Calculated properties

We ran rigid-ion Morse (force field) on Mg2TiO4 (space group P-1) and found that its volume is 11.9 Å³/atom.
We ran PBEsol+DMFT on a neutral Te-site vacancy (site 5 of 5) in V₂Mo₂S₃Te₅ (space group P3m1) (36-atom cell) and found that its largest lasting moment of a d shell in the paramagnet is 1.194 μB and its largest instantaneous moment of a d shell is 2.134 μB.
When a film, in (100) orientation, of CdPd₂Ce₂ (about 12 Å thick, with La for the outermost Ce) is calculated with DFT (PBEsol), the mean distance to the nearest neighbour is 2.860 Å, the height between the outermost atoms is 10.22 Å and the distance from a replaced site to the nearest atom of the rest of the film is 2.924 Å.
When Mo₄W₂Ta₂Ti(100) surface (space group C2/m) (19.2 Å film) is calculated with EAM (force field), the surface energy is 2.66 J/m2.
When the (10-10) surface of CaC6 (space group R-3m) (6.2 Å film) is calculated with PBEsol+D3(BJ), the work function is 3.20 eV.
When Hf4MnFe3 (space group P4/mmm) is calculated with PBEsol+DMFT, the largest lasting moment of a d shell in the paramagnet is 0.529 μB and the largest instantaneous moment of a d shell is 1.897 μB.
We ran HSE03 on Ga₂Mg₅Ca (space group C2/m) and found that its theoretical band gap is 0.00 eV.
We ran DFT (r2SCAN) on Pd₂PtZr(001) surface (space group Cmcm) (9.2 Å film) and found that its work function is 4.87 eV.
We ran HSE03 on Sc₄YMg(110) surface (space group P4/mmm) (9.4 Å film) and found that its density of states within about 0.2 eV of the Fermi level is 1.354 states/eV per atom.
When Si incorporated on the In sublattice in In₂Y₆O (space group Fm3̄m) (1 in 8) is calculated with r²SCAN+rVV10, the density of states within about 0.4 eV of the Fermi level is 0.885 states/eV per atom.
We ran TM on neutral antisite Sc on the Se sublattice in ScYSe₂ (space group P3̄m1) (36-atom cell) and found that its density of states within about 0.4 eV of the Fermi level is 0.727 states/eV per atom.
We ran DFT (r2SCAN) on Ge₉C(100) surface (space group Imm2) (7.7 Å film) and found that its mean distance to the nearest neighbour is 2.249 Å, its distance between the film's outermost nuclei is 6.931 Å and its shortest distance between two atoms is 1.886 Å.
When the (110) surface of Ta4Mo5 (space group I4/mmm) (20.3 Å film) is calculated with rev-vdW-DF2 (remark: doubtful: it includes the strain energy of another functional's geometry), the surface energy is 2.98 J/m2.
When Ta incorporated on the Ga sublattice in chalcopyrite GaAgS₂ (1 in 10) is calculated with DFT (r2SCAN), the lattice constant a is 5.740 Å, the lattice constant c is 10.56 Å, the mean distance from the doped site to its 4 nearest neighbours is 2.332 Å and the change in volume per atom is 1.091 %.
We ran optPBE-vdW on the (10-11) surface of D019 Fe3Ge (space group P63/mmc) (6.0 Å film) (remark: doubtful: it includes the strain energy of another functional's geometry) and found that its surface energy is 2.05 J/m2.
When CdAs₂(001) surface (space group P4₁2₁2) (10.3 Å film) is calculated with hybrid DFT (HSE06), the theoretical band gap is 1.72 eV. As measured, bulk CdAs2 (I4122) has a band gap of 1.0 eV (approximate value, crystalline).